Simulation summary

1. AuPdSn2 in P-3m1, Ga_Pd defect, substitution level 1/9: optB88-vdW density of electronic states g(E) within roughly 0.4 eV on either side of the Fermi level 0.408 states/eV per atom
2. ordered Ta0.25Nb0.75Ru in Cmmm, (010) surface plane, 12.0 Å slab: PET-MAD-S 1.6 (machine-learned potential) γ_surf 2.99 J/m²
3. Y2Si3N4O3 in P-421m, (100) surface plane, 3.8 Å slab: DFT (PBE) IP 5.04 eV
4. CdZnTe2 in P3m1, (11-20) surface, 4.5 Å film: PBE+D3 theoretical direct band gap 2.610 eV
5. MgCdSn2O6 in R3, Al_Cd defect, substitution level 1/4: DFT (PBEsol) length of lattice vector a 5.378 Å, unit-cell parameter c 14.28 Å, avg. dopant–NN distance (6 neighbors) 2.034 Å, change in average atomic volume -1.709 %
6. ordered Ge1.5Si1.5N4 in R3: r2SCAN meta-GGA theoretical maximum gap around the Fermi energy 3.619 eV, theoretical HOMO-LUMO gap 3.619 eV
7. L10 IrV, (110) surface plane, 5.8 Å slab: r2SCAN meta-GGA work function 4.88 eV
8. GaAlPSb in R3m, (11-20) surface, 4.2 Å film: DFT (PBEsol) ⟨dNN⟩ 2.381 Å, geometric slab thickness excluding atomic radii 2.989 Å, shortest interatomic distance 2.291 Å
9. B2AsSb in R3m: r2SCAN meta-GGA (remark: doubtful: it includes the strain energy of another functional's geometry) E_form 0.18 eV per atom
10. AsI3 in P-31m, sheet, 1 layer: HSE06+D3(BJ) electron affinity χ 3.80 eV
11. ordered Hf0.75Zr0.25S2 in P-3m1, isolated sheet, layer count 2: PBE0@PBE electron affinity χ 4.55 eV
12. BaCdAsF in P4/nmm, (100) surface plane, 4.4 Å slab: rSCAN (remark: doubtful: it includes the strain energy of another functional's geometry) γ_surf 0.63 J/m²